With r2SCAN meta-GGA, we obtain for neutral antisite La on the Ir sublattice in LaIrZn (Pnma) (24 atoms per supercell) an electronic density of states near the Fermi level (within about 0.4 eV) of 0.565 states/eV per atom.
Calculations on an Au dopant on a Nb site (11-fold site) in Nb₅Si₃ (I4/mcm) (with 10% gold) with TASK yield an electronic density of states near the Fermi level (within about 0.4 eV) of 0.390 states/eV per atom.
With r2SCAN meta-GGA, we obtain for a neutral vacancy on the Au sublattice (site 1 of 3) in Ba₂Au₄Zn₃Ga (P-4m2) (30 atoms per supercell) an electronic density of states near the Fermi level (within about 0.4 eV) of 0.468 states/eV per atom.
Calculations on a Cl dopant on a S site in WSTe (F-43m) (1 out of 16) with DFT (PBEsol) yield an electronic density of states near the Fermi level (within about 0.4 eV) of 0.624 states/eV per atom.
Calculations on Cu3Al (P3m1) with DFT (PBEsol) yield an electronic density of states near the Fermi level (within about 0.4 eV) of 0.308 states/eV per atom.
With r2SCAN meta-GGA, we obtain for O substituting for B in CrB-type NbB (Cmcm) (1 in 14) an electronic density of states near the Fermi level (within about 0.4 eV) of 0.294 states/eV per atom.
With EV93, we obtain for Co2Ni (I41/amd) an electronic density of states near the Fermi level (within about 0.4 eV) of 1.017 states/eV per atom, a spin polarization P close to the Fermi level of -71.63 % and a maximum local spin moment of 1.762 μB.
With r2SCAN+D3(BJ)-ATM, we obtain for a Ti dopant on a Sc site (next to 6 Cl) in Sc₇BCl₁₂ (R-3) (1 out of 14) (remark: doubtful: the cells may be in different spin or electronic states, so their differences needn't come from the stated change) an electronic density of states near the Fermi level (within about 0.4 eV) of 0.353 states/eV per atom, a spin polarization P close to the Fermi level of -5.58 % and a total spin magnetic moment of the cell of 1.285 μB.
With HSE06 hybrid DFT, we obtain for Ta substituting for Y in YSc4Hf (Amm2) (1 in 6) an electronic density of states near the Fermi level (within about 0.4 eV) of 1.078 states/eV per atom.
Calculations on a Si dopant on a C site (next to 6 Ti) in HfTiGaC (P-3m1) (1 out of 8) with r2SCAN+D3(BJ)-ATM yield an electronic density of states near the Fermi level (within about 0.4 eV) of 0.359 states/eV per atom.
Calculations on Co substituting for Ru (14-fold site) in Ru3AuAl4 (Pmmm) (1 in 12) with r2SCAN+rVV10 yield an electronic density of states near the Fermi level (within about 0.4 eV) of 0.206 states/eV per atom.
With HSE06 hybrid DFT, we obtain for a neutral Ta vacancy (site 1 of 2) in TaNbN2 (P-62m) (36-atom cell) an electronic density of states near the Fermi level (within about 0.4 eV) of 0.128 states/eV per atom.
Calculations on PuZn₂ (Fd-3m) with HSE06 hybrid DFT yield an electronic density of states near the Fermi level (within about 0.4 eV) of 0.901 states/eV per atom, a spin polarization P close to the Fermi level of 44.63 % and a maximum local spin moment of 5.143 μB.
Calculations on the neutral Te self-interstitial in Y₆RhTe₂ (P31m) (27 atoms per supercell) with DFT (PBEsol) yield an electronic density of states near the Fermi level (within about 0.4 eV) of 0.810 states/eV per atom.
With HSE06 hybrid DFT, we obtain for neutral interstitial C in HfAuAg (I4mm) (27 atoms per supercell) an electronic density of states near the Fermi level (within about 0.4 eV) of 0.320 states/eV per atom.
With vdW-DF-C09, we obtain for Rh3Cu5 (R-3m) an electronic density of states near the Fermi level (within about 0.4 eV) of 0.922 states/eV per atom.
Calculations on a neutral Ru interstitial in Fr2RuF6 (P-3m1) (27-atom cell) with r2SCAN meta-GGA yield an electronic density of states near the Fermi level (within about 0.4 eV) of 0.317 states/eV per atom, a spin polarization P close to the Fermi level of -58.33 %, a total spin magnetic moment of the cell of 4.003 μB and a maximum local spin moment of 1.211 μB.
With DFT (PBEsol), we obtain for Mg₂RuIrZn₂ (Pm) an electronic density of states near the Fermi level (within about 0.4 eV) of 0.569 states/eV per atom, a spin polarization P close to the Fermi level of -8.84 % and a maximum local spin moment of 0.400 μB.
With BEEF-vdW, we obtain for a neutral vacancy on the Ni sublattice in Fe₅Pt₂Ni (Pbam) (32 atoms per supercell) an electronic density of states near the Fermi level (within about 0.4 eV) of 0.905 states/eV per atom, a spin polarization P close to the Fermi level of -53.25 %, a total spin magnetic moment of the cell of 60.33 μB and a maximum local spin moment of 2.825 μB.
Calculations on a Cd dopant on an Ag site in Au₂Ag (I4/mmm) (1 out of 9) with HISS yield an electronic density of states near the Fermi level (within about 0.4 eV) of 0.238 states/eV per atom.
With r2SCAN meta-GGA, we obtain for Pd3In (Pm-3m) an electronic density of states near the Fermi level (within about 0.4 eV) of 0.722 states/eV per atom.
Calculations on a neutral vacancy on the Au sublattice in AuSn₂Sb (R3m) (28 atoms per supercell) with r2SCAN meta-GGA yield an electronic density of states near the Fermi level (within about 0.4 eV) of 0.467 states/eV per atom.
With r2SCAN+D3(BJ), we obtain for a neutral vacancy on the Sb sublattice in YCu₂Sb₂S₂O₄ (I4/mmm) (44 atoms per supercell) an electronic density of states near the Fermi level (within about 0.4 eV) of 0.354 states/eV per atom.
Calculations on Ba₂Sr₄Bi₃O₂ (I4/mmm) with DFT (PBEsol) yield an electronic density of states near the Fermi level (within about 0.4 eV) of 0.575 states/eV per atom, a polycrystalline shear modulus in the Voigt-Reuss-Hill approximation of 16.80 GPa, an E_Hill of 43.74 GPa, a C11 of 55.56 GPa, a C12 of 35.57 GPa and a C13 of 22.88 GPa.
With rVV10, we obtain for neutral antisite Sb on the P sublattice in SbP (P-1) (36 atoms per supercell) (remark: doubtful: the cells may differ in a second way, such as a distortion that only some of them made, so their differences needn't come from the stated change) an electronic density of states near the Fermi level (within about 0.4 eV) of 0.192 states/eV per atom.
Calculations on Ga substituting for In (site 1 of 6) in AgIn6Au5Sn3 (P1) (1 in 12) with r2SCAN meta-GGA yield an electronic density of states near the Fermi level (within about 0.4 eV) of 0.321 states/eV per atom.
With r2SCAN meta-GGA, we obtain for a Hg dopant on an In site (site 2 of 3) in Cu₄In₃Sn (Pmm2) (1 out of 12) an electronic density of states near the Fermi level (within about 0.4 eV) of 0.299 states/eV per atom.
Calculations on a Mo dopant on a Fe site (site 2 of 5) in MnFe₅PdNi₃ (P4mm) (with 20% molybdenum) with OFR2 yield an electronic density of states near the Fermi level (within about 0.4 eV) of 0.838 states/eV per atom, a spin polarization P close to the Fermi level of -30.92 %, a total spin magnetic moment of the cell of 16.53 μB and a maximum local spin moment of 3.386 μB.
With HSE06 hybrid DFT, we obtain for Pt3Al (I4/mcm) an electronic density of states near the Fermi level (within about 0.4 eV) of 0.393 states/eV per atom.
With r2SCAN meta-GGA, we obtain for Fe₂RhPd (P4/mmm) an electronic density of states near the Fermi level (within about 0.4 eV) of 0.566 states/eV per atom and a maximum local spin moment of 3.238 μB.
With OFR2, we obtain for an Al dopant on a Nb site in Nb₃S₄ (P6₃/m) (1 out of 12) an electronic density of states near the Fermi level (within about 0.4 eV) of 0.335 states/eV per atom.
With HSE06 hybrid DFT, we obtain for a neutral vacancy on the As sublattice in UAsS (I4/mmm) (30 atoms per supercell) (remark: doubtful: the cells may be in different spin or electronic states, so their differences needn't come from the stated change) an electronic density of states near the Fermi level (within about 0.4 eV) of 0.301 states/eV per atom, a spin polarization P close to the Fermi level of 41.39 %, a total spin magnetic moment of the cell of 24.57 μB and a maximum local spin moment of 2.337 μB.